tetragonal TlHBr2(100) surface in I4/mcm, #140, 11.0 Å slab / HISS (remark: doubtful: it includes the strain energy of another functional's geometry) / surface energy γ 0.0 J m-2
tetragonal CoAlGe (cobalt aluminum germanide) in P4/nmm, #129, (100) face, 11.7 Å slab / LDA (remark: doubtful: it includes the strain energy of another functional's geometry) / surface energy γ 1.7 J m-2
rutile MgF2 in P42/mnm, (110) surface, 16.4 Å film / HSE06 / surface energy γ 0.6 J m-2
tetragonal NiZnAs (nickel zinc arsenide) in P4/nmm, #129, (001) face, 5.5 Å slab / r²SCAN / surface energy γ 1.0 J m-2
rhombohedral Rh-Co-Ni compound Rh2Co5Ni(11-20) surface in R3m, #160, 6.4 Å slab / r²SCAN (remark: doubtful: it includes the strain energy of another functional's geometry) / surface energy γ 2.3 J m-2
tetragonal Rh2PdSi2 (rhodium palladium silicide) in P4/mbm, #127, (101) face, 10.3 Å slab / GGA-PBEsol / surface energy γ 2.1 J m-2
monoclinic Pd6AuSb2 (palladium gold antimonide) in C2/m, #12, (010) face, 6.2 Å slab / rev-vdW-DF2 (remark: doubtful: it includes the strain energy of another functional's geometry) / surface energy γ 1.2 J m-2
monoclinic Mg-Pd-In compound Mg2Pd2In3(100) surface in C2/m, #12, 9.1 Å slab / MACE-MPA-0 (machine-learned potential) / surface energy γ 0.7 J m-2
InGa2Te4 in I-42m, (101) surface, 16.3 Å film / AM05 (remark: doubtful: it includes the strain energy of another functional's geometry) / surface energy γ 0.2 J m-2
tetragonal Co-Pt-Ni compound Co4Pt5Ni(110) surface in P4/mmm, #123, 7.5 Å slab / GAM (remark: doubtful: it includes the strain energy of another functional's geometry) / surface energy γ 2.0 J m-2
La4Ag2O in I4/mmm, (100) surface, 12.4 Å film / HSE06 (remark: doubtful: it includes the strain energy of another functional's geometry) / surface energy γ 0.9 J m-2
orthorhombic Ti-Mo compound TiMo(010) surface in Pmmn, #59, 8.9 Å slab / r²SCAN / surface energy γ 2.4 J m-2
orthorhombic Ag-Zn-Ga compound Ag7Zn2Ga2(010) surface in Imm2, #44, 5.9 Å slab / r²SCAN / surface energy γ 0.8 J m-2
trigonal Ni-Ag-Al compound Ni2AgAl3(11-20) surface in P3m1, #156, 8.3 Å slab / GGA-PBEsol / surface energy γ 1.5 J m-2
monoclinic RhAgTe4 (rhodium silver telluride) in P2/m, #10, (100) face, 15.4 Å slab / SevenNet-0 (machine-learned potential) / surface energy γ 0.1 J m-2
tetragonal Ca-Zr-Zn compound CaZr4Zn5(101) surface in P4/mmm, #123, 6.6 Å slab / GGA-PBEsol / surface energy γ 1.8 J m-2